## Ga$_{3}$PdCo$_{2}$ (P4/mmm)
r2SCAN results
mean interband ε2 from 800 to 2500 nm: 14

## ThCo2Si2 (I4/mmm)
r2SCAN results
mean interband ε2 from 800 to 2500 nm: 18

## Pd$_{3}$CaAs (Imma)
r2SCAN results
mean interband ε2 from 800 to 2500 nm: 25

## Al$_{2}$InTi$_{3}$ (P4/mmm)
r2SCAN results
mean interband ε2 from 800 to 2500 nm: 27

## Zn$_{3}$IrRh$_{2}$Zr$_{3}$ (P$\bar{6}$2m)
r2SCAN results
mean interband ε2 from 800 to 2500 nm: 42

## SnTiSe$_{4}$ (C2/m)
r²SCAN+rVV10 results
mean interband ε2 from 800 to 2500 nm: 9.2

## CaRu2SiP (I4mm)
r2SCAN results
mean interband ε2 from 800 to 2500 nm: 16

## PdNbS$_{2}$ (P6$_{3}$/mmc)
r2SCAN results
mean interband ε2 from 800 to 2500 nm: 14

## Ga$_{3}$Ir$_{4}$Zr (P4/mmm)
r2SCAN results
mean interband ε2 from 800 to 2500 nm: 19

## SrMg5Sn2 (Immm)
r2SCAN results
mean interband ε2 from 800 to 2500 nm: 22

## Sc4Ru2RhGa (R-3m)
r2SCAN results
mean interband ε2 from 800 to 2500 nm: 46

## RuNiSrB$_{2}$ (I$\bar{4}$m2)
r2SCAN results
mean interband ε2 from 800 to 2500 nm: 28

## InIrHf$_{2}$ (P4/mmm)
r2SCAN results
mean interband ε2 from 800 to 2500 nm: 30

## InCoSc (Cmcm)
r2SCAN results
mean interband ε2 from 800 to 2500 nm: 26

## Pt$_{8}$Y$_{2}$As (Amm2)
r2SCAN results
mean interband ε2 from 800 to 2500 nm: 50

## Ni$_{4}$NbAs$_{2}$ (P4$_{2}$/mnm)
r2SCAN results
mean interband ε2 from 800 to 2500 nm: 43

## Ga$_{4}$Ru$_{5}$W (P4/mmm)
r2SCAN results
mean interband ε2 from 800 to 2500 nm: 25

## In$_{6}$Cu$_{6}$Sc (Immm)
r2SCAN results
mean interband ε2 from 800 to 2500 nm: 42

## Ca5PtAg4 (P4/mmm)
r2SCAN results
mean interband ε2 from 800 to 2500 nm: 9.4

## Sr3Zn2Ge4 (C2/m)
r2SCAN results
mean interband ε2 from 800 to 2500 nm: 13

## InHfMg$_{2}$ (P4/mmm)
r2SCAN results
mean interband ε2 from 800 to 2500 nm: 25

## Pt$_{5}$Ti (Cmmm)
r2SCAN results
mean interband ε2 from 800 to 2500 nm: 46

## Pd$_{2}$MnNb (P4/mmm)
r2SCAN results
mean interband ε2 from 800 to 2500 nm: 26

## PtZr$_{3}$O (Cmcm)
r2SCAN results
mean interband ε2 from 800 to 2500 nm: 33